{"formula": "tetragonal Cu4Ag3F12", "sg": "I4mm", "xc": "r2SCAN meta-GGA", "volumetric mass density [g/cm³]": 5.64, "energy above the convex hull of competing phases [meV atom⁻¹]": 79, "cohesive energy Ec [eV per atom]": 3.38, "density of states at the Fermi energy [per eV per atom]": 0.13}
{"formula": "hexagonal Hg3AsSe4Cl", "sg": "P63mc", "xc": "rev-vdW-DF2", "formation energy from the elements [eV per atom]": -0.26}